Computed values

Q: What does MS2 give for Ta2Ir in I4/mmm (+2% uniaxial strain along [001], other dimensions held)?
A: The mean density of states in a window of roughly ±0.2 eV centred on E_F is 0.905 states/eV per atom, the Fermi-surface average of v_F is 4.065 10⁵ m/s, the strain energy is 8.098 meV/atom and the uniaxial stress σ (positive in tension) is 7.973 GPa.

Q: What does r²SCAN give for CuAsSe in P21/m?
A: The mean density of states in a window of roughly ±0.2 eV centred on E_F is 0.553 states/eV per atom.

Q: What does r²SCAN give for barium lutetium tungsten oxide (Ba2LuWO6) in Fm-3m?
A: The mean density of states in a window of roughly ±0.2 eV centred on E_F is 0.308 states/eV per atom.

Task: estimate the GGA-PBEsol result for GdMnRuGe2 in I-4m2.
Answer: mean density of states in a window of roughly ±0.2 eV centred on E_F 0.360 states/eV per atom, spin polarization near E_F -30.90 % and max. atomic spin moment m_s 6.823 Bohr magnetons